Compound; Space group; Case; Functional; Result; experiment
orthorhombic HgPbP₁₄; Pnma; -; r2SCAN; "density 3.87 g/cm3; E_coh per atom 3.23 eV per atom"; -
rhombohedral bismuth triselenide; -; -; r²SCAN+rVV10; "density 7.48 g/cm3; signed distance to the hull of all other phases (positive above) -72 meV/atom; E_coh per atom 3.08 eV per atom"; density = 7.5 g/cm³ (hexagonal, 298 K), cohesive energy = 2.62 eV per atom (heats of formation)
LiGaH4; I-4; -; r²SCAN+rVV10; "density 1.68 g/cm3; E_coh per atom 2.46 eV per atom"; -
NaCuO2; Pnma; -; r2SCAN; "density 4.38 g/cm3; signed distance to the hull of all other phases (positive above) 16 meV/atom; E_coh per atom 3.81 eV per atom"; -
trigonal gallium (Ga); P-3m1; -; r²SCAN+rVV10; "density 6.59 g/cm3; E_coh per atom 2.90 eV per atom; DOS at the Fermi level 0.361 per eV per atom"; "Ga (Cmce): cohesive energy = 277 kJ/mol, or 2.87 eV per atom (atomisation enthalpy); Ga (complex, Cmce): density = 5.91 g/cm³ (298 K)"
orthorhombic TlSnTeBr; Pmm2; -; r2SCAN; "density 6.07 g/cm3; signed distance to the hull of all other phases (positive above) 95 meV/atom; E_coh per atom 2.75 eV per atom; DOS at the Fermi level 0.01 per eV per atom"; -
rhombohedral niobium mononitride (NbN); R-3m; -; r2SCAN; "density 8.30 g/cm3; E_coh per atom 6.81 eV per atom; DOS at the Fermi level 0.503 per eV per atom"; "NbN (NaCl type, Fm-3m): cohesive energy = 7.405 eV per atom; NbN (phase not stated): density = 8.4 g/cm³ (298 K)"
cubic rhenium sulfide selenide (ReSeS); F-43m; -; r2SCAN; "density 8.66 g/cm3; signed distance to the hull of all other phases (positive above) 7 meV/atom; E_coh per atom 4.91 eV per atom"; -
hexagonal BaSrNH; P6₃mc; -; r²SCAN+rVV10; "density 4.76 g/cm3; E_coh per atom 3.60 eV per atom"; -
rhombohedral La₄Lu; R-3m; -; r2SCAN; "density 6.69 g/cm3; E_coh per atom 3.98 eV per atom; DOS at the Fermi level 1.035 per eV per atom"; -
tetragonal YTiSi; P4/nmm; -; r2SCAN; "density 4.41 g/cm3; E_coh per atom 5.23 eV per atom; DOS at the Fermi level 0.405 per eV per atom"; -
ScAlMoO6; P312; -; r²SCAN+U; "density 4.56 g/cm3; signed distance to the hull of all other phases (positive above) 85 meV/atom"; -
orthorhombic lithium metaphosphate (LiPO₃); Pna2₁; -; r²SCAN+rVV10; "density 2.12 g/cm3; E_coh per atom 5.20 eV per atom"; LiPO3 (monoclinic, P2/c): density = 2.461 g/cm³
rhombohedral K₂Sn₂O₃; -; -; r²SCAN+rVV10; "density 4.16 g/cm3; signed distance to the hull of all other phases (positive above) 8 meV/atom; E_coh per atom 4.10 eV per atom"; density = 3.98 g/cm³ (rhombohedral)
pyrite-type magnesium ditelluride; -; -; r²SCAN+rVV10; "density 5.31 g/cm3; signed distance to the hull of all other phases (positive above) -29 meV/atom; E_coh per atom 2.99 eV per atom"; -
ScNi4B; P6/mmm; -; r2SCAN; "density 7.03 g/cm3; signed distance to the hull of all other phases (positive above) 18 meV/atom; E_coh per atom 5.25 eV per atom; DOS at the Fermi level 0.42 per eV per atom"; -
Hf2PtH2; I4/mmm; -; r2SCAN; "density 14.66 g/cm3; E_coh per atom 5.35 eV per atom; DOS at the Fermi level 0.667 per eV per atom"; -
monoclinic Ba₂TaN₃; C2/c; -; r²SCAN+rVV10; "density 6.91 g/cm3; signed distance to the hull of all other phases (positive above) -259 meV/atom; E_coh per atom 5.90 eV per atom"; -
monoclinic CaICl₃; Cm; -; r²SCAN+rVV10; "density 2.95 g/cm3; signed distance to the hull of all other phases (positive above) 86 meV/atom; E_coh per atom 3.22 eV per atom"; -
rhombohedral Mg₂BeZn₃; R-3m; -; r2SCAN; "density 4.71 g/cm3; E_coh per atom 2.02 eV per atom; DOS at the Fermi level 0.184 per eV per atom"; -
Gd2SnS2I4; C2/m; -; r²SCAN+rVV10; "density 5.44 g/cm3; E_coh per atom 4.07 eV per atom"; -
tetragonal LiMoSi; P4/nmm; -; PBEsol; "density 4.56 g/cm3; DOS at the Fermi level 0.41 per eV per atom"; -
orthorhombic KTlC₄; Immm; -; r²SCAN+rVV10; "density 4.10 g/cm3; signed distance to the hull of all other phases (positive above) 43 meV/atom; E_coh per atom 5.72 eV per atom; DOS at the Fermi level 0.30 per eV per atom"; -
rhombohedral Li₃Ag₃In₂; R3m; -; r2SCAN; "density 6.78 g/cm3; signed distance to the hull of all other phases (positive above) 11 meV/atom; E_coh per atom 2.52 eV per atom; DOS at the Fermi level 0.30 per eV per atom"; -
orthorhombic Li₂CdSiO₄; Pmn2₁; -; r2SCAN; "density 4.15 g/cm3; signed distance to the hull of all other phases (positive above) -26 meV/atom; E_coh per atom 4.92 eV per atom"; -
Ba10N5Br4Cl; R-3m; -; r²SCAN+rVV10; "density 5.24 g/cm3; signed distance to the hull of all other phases (positive above) 0 meV/atom; E_coh per atom 4.20 eV per atom"; -
orthorhombic titanium oxydibromide (TiOBr₂); Imm2; -; r²SCAN+D4; "density 4.16 g/cm3; signed distance to the hull of all other phases (positive above) 110 meV/atom"; TiOBr2 (phase not stated): density = 3.42 g/cm³ (293 K)
Ba4Bi2O; I4/mmm; -; r²SCAN+rVV10; "density 6.33 g/cm3; signed distance to the hull of all other phases (positive above) -60 meV/atom; E_coh per atom 4.13 eV per atom"; -
orthorhombic LuNiGa₂; Cmcm; -; r2SCAN; "density 9.54 g/cm3; signed distance to the hull of all other phases (positive above) -43 meV/atom; E_coh per atom 4.35 eV per atom; DOS at the Fermi level 0.33 per eV per atom"; -
rhombohedral LaPt; R-3; non-spin-polarized; r2SCAN; "density 10.69 g/cm3; E_coh per atom 5.99 eV per atom; DOS at the Fermi level 0.543 per eV per atom"; -
ScTiN2; P4/nmm; -; r2SCAN; "density 4.84 g/cm3; signed distance to the hull of all other phases (positive above) 24 meV/atom; E_coh per atom 6.61 eV per atom; DOS at the Fermi level 0.25 per eV per atom"; -
(HF)3(NF3); R-3; -; r²SCAN+D3; "density 1.91 g/cm3; signed distance to the hull of all other phases (positive above) 16 meV/atom"; -